Cu6 Pt1 (Fmmm, orthorhombic)
functional: DFT (r2SCAN)
density: 11.07 g/cm³
mean distance to the nearest neighbour: 2.462 Å
lattice constant a: 2.709 Å
lattice constant b: 4.346 Å
lattice constant c: 29.38 Å
mean distance from the Pt site to its 14 nearest neighbours: 2.759 Å